Tm3Co11B4 (P6/mmm): calculated and measured properties

Lattice constant c: calculated: DFT (PBE) 9.723 Å | experiment: 9.853 Å (Ce3Co11B4 type, 298 K); 9.85 Å (Ce3Co11B4 type, 298 K)
Lattice constant a: calculated: DFT (PBE) 4.988 Å | experiment: 5.004 Å (Ce3Co11B4 type, 298 K); 5.01 Å (Ce3Co11B4 type, 298 K)